DFT results

Within r2SCAN+U, orthorhombic Fe2MgO5 (space group Cmcm) is found to have a shear modulus of 65.9 GPa, a modulus of elasticity of 170 GPa, a Poisson's ratio ν of 0.29, a ρ of 4.07 g cm⁻³, a bulk modulus of 136 GPa and a universal anisotropic index of 0.34.

Within r2SCAN meta-GGA, tetragonal Au3Pd12Ge (space group P4/mmm) is found to have a shear modulus of 39.2 GPa, a modulus of elasticity of 110 GPa, a Poisson's ratio ν of 0.40, a ρ of 13.1 g cm⁻³, a bulk modulus of 176 GPa and a universal anisotropic index of 1.8.

cubic HfSr6O8 (space group Fm-3m) was studied in r2SCAN meta-GGA, where its shear modulus equals 59.1 GPa, its modulus of elasticity equals 146 GPa, its Poisson's ratio ν equals 0.24, its ρ equals 5.31 g cm⁻³, its bulk modulus equals 93.7 GPa and its universal anisotropic index equals 0.01.

Within r2SCAN+rVV10, α-Hg2MoO4 (space group C2/c) is found to have a shear modulus of 19.0 GPa, a modulus of elasticity of 52.1 GPa, a Poisson's ratio ν of 0.37, a ρ of 8.35 g cm⁻³, a bulk modulus of 52.7 GPa and a universal anisotropic index of 5.0.

Within r2SCAN meta-GGA, Ti4AlCO2 (space group P63/mmc) is found to have a shear modulus of 123 GPa, a modulus of elasticity of 305 GPa, a Poisson's ratio ν of 0.24, a ρ of 4.75 g cm⁻³, a bulk modulus of 193 GPa and a universal anisotropic index of 0.03.

Within r2SCAN meta-GGA, monoclinic Ru2Ca2Ge2C (space group C2/m) is found to have a shear modulus of 53.2 GPa, a modulus of elasticity of 133 GPa, a Poisson's ratio ν of 0.25, a ρ of 5.76 g cm⁻³, a bulk modulus of 87.5 GPa and a universal anisotropic index of 0.37.

LaMgAg4In2 (space group R-3m) was studied in r2SCAN meta-GGA, where its shear modulus equals 22.2 GPa, its modulus of elasticity equals 60.3 GPa, its Poisson's ratio ν equals 0.36, its ρ equals 7.89 g cm⁻³, its bulk modulus equals 68.2 GPa and its universal anisotropic index equals 2.1.

TlCu(SO4)(OH) (space group P21/m) was studied in r2SCAN+rVV10, where its shear modulus equals 15.0 GPa, its modulus of elasticity equals 40.6 GPa, its Poisson's ratio ν equals 0.35, its ρ equals 5.61 g cm⁻³, its bulk modulus equals 43.0 GPa and its universal anisotropic index equals 2.4.